SrCu₂GeS₄ [P3₂21, no. 154], V_S (q = 0) by r2SCAN => change in total supercell magnetisation on introducing a vacancy 0.00 Bohr magnetons